Simulation summary

crystal; system; method; remark; energy relative to the bulk rutile (P42/mnm) phase and free NH3 at 0 K [meV per cation]; energy of the crystal that it was cut from relative to the bulk rutile (P42/mnm) phase [meV per cation]
a free-standing (101) film of 4 cation layers cut from anatase (I41/amd) TiO2; 2×1 cell, with 2 NH3 taken up on each face per 39 Å² cell; r2SCAN on r2SCAN+rVV10 geometries; "not checked against measurements; these methods wrongly put other TiO2 phases below rutile"; -67.1; -42.5